Simulation summary

[BEEF-vdW] Al3BO6 (space group Pnma): formation energy = -2.86 eV per atom
[r2SCAN+rVV10] Nb2WTc (space group Fm-3m): formation energy = -0.21 eV per atom
[PBE] CsCl-type AgLa (space group Pm3̄m): formation energy = -0.27 eV per atom
[r2SCAN+rVV10] I₂Pb₂Te (space group P3̄m1): formation energy = -0.63 eV per atom